First-principles data

| compound | space group | system | functional | remark | volume per atom [Å³/atom] |
|---|---|---|---|---|---|
| Ni₇Ge | Fm-3m | +3.6% biaxial strain in the (001) plane | HSE12 | doubtful | 12 |
| V₂YLaO₈ | I-4m2 | - | r²SCAN+SOC | - | 14 |